Calculations on NH2 adsorbed on the clean In0.5Ga0.5As(110) surface (associative (non-dissociative) adsorption at 0.69 nm⁻²) with r2SCAN+rVV10 (remark: the alloy is an ordered stand-in) yield a shortest bond from adsorbate N to surface Ga of 1.84 Å and a largest change in N-H bond length on adsorption of -0.014 Å.